[r2SCAN+rVV10] Y₃Pd₂Au₃ (P6̄2m, #189): energy of formation = -0.9 eV per atom
[Boltzmann equation in r2SCAN+rVV10, with Mg's mass set to 112.4] Mg2ZnTe3 (Cc), temperature: 300, mass of: Mg, mass: 112.4: mean lattice thermal conductivity at 300 K by the Boltzmann equation in r2SCAN, with one element's mass changed = 5.90 W/(m K), lattice thermal conductivity in its best direction at 300 K by the Boltzmann equation in r2SCAN, with one element's mass changed = 6.25 W/(m K), lattice thermal conductivity in its worst direction at 300 K by the Boltzmann equation in r2SCAN, with one element's mass changed = 5.56 W/(m K), ratio of the best direction's lattice thermal conductivity to the worst's at 300 K by the Boltzmann equation in r2SCAN, with one element's mass changed = 1.13, mean lattice thermal conductivity with one isotope of each element at 300 K by the Boltzmann equation in r2SCAN, with one element's mass changed = 6.03 W/(m K), mean width of the phonons, as a share of their frequency, at 300 K by the Boltzmann equation in r2SCAN, with one element's mass changed = 1.15 %
[PBE0] RbSeO₂F (Pnma, #62): energy of formation = -1.6 eV per atom
[HSE06, on the structure from r2SCAN, of the electrons alone, at long wavelengths] Sr₉Cu₂Zn₄O₁₄ (C2/m, #12): birefringence in HSE06 = 0.040, refractive index in HSE06 = 1.898
[phonons alone in r2SCAN, at 300 K] NiAl2 (I4/mmm): mean free path of electrons at 300 K in r2SCAN, with any correction for spin-orbit coupling = 14.6 nm, phonon-limited resistivity at 300 K = 7.38 μΩ cm
[r2SCAN+DMFT at 600 K with a fixed double counting, paramagnetic, with an assumed rate for phonons] D019 Fe₃Sn (P6₃/mmc, #194): resistivity at 600 K by DMFT = 134 μΩ cm, paramagnet's Seebeck coefficient at 600 K by DMFT = -8 μV/K
[r2SCAN+rVV10] La₃Mg₇In₄ (Immm, #71): shear modulus = 26 GPa, Young's modulus = 67 GPa
[r²SCAN] Ta₃B₂ (001) (P4/mbm, #127): surface energy = 3.8 J/m²
[a fit to the RPA's screening (on r2SCAN's bands)] spinel CdIn2O4 (Fd-3m): inverse range of the screening = 1.37 Å⁻¹
[r2SCAN, harmonic] Sr₂Ag₅Ga₅ (Pmmm, #47): lowest optical phonon at Γ (negative if imaginary) by r2SCAN = 53 cm⁻¹, highest phonon at Γ without the LO shift by r2SCAN = 191 cm⁻¹, lowest phonon among the waves that double the cell (negative if imaginary) by r2SCAN = 32 cm⁻¹, most imaginary phonon (negative, or 0 if there is none) by r2SCAN = 0 cm⁻¹, top of the phonon spectrum by r2SCAN = 213 cm⁻¹, mean phonon frequency by r2SCAN = 105 cm⁻¹
[r2SCAN+U] RbCrUO6 (P21/c): calculated band gap = 1.9 eV
[r2SCAN+rVV10] ZrTaO₄ (P2₁/c, #14): calculated band gap = 0.0 eV
[r2SCAN+U] Cu₂CoO₄ (C2/m, #12): net moment = 0.0 μB per atom
[r²SCAN] CaCu₂As₂ (I4/mmm, #139): net moment = 0.0 μB per atom
[GGA-PBEsol] CrB-type LaGa (Cmcm, #63), wavelength: 633, thickness: 10: least plasma energy over polarisations = 2.54 eV, ratio of the second-greatest to the greatest of the three principal plasma energies = 0.88, reflectance at 633 nm = 59 %, plasmonic quality −ε1/ε2 at 633 nm = 0.03, lightness L* = 83, redness a* = -5
[r²SCAN] Mg2ZnS3 (Cc): energy of formation = -1.4 eV per atom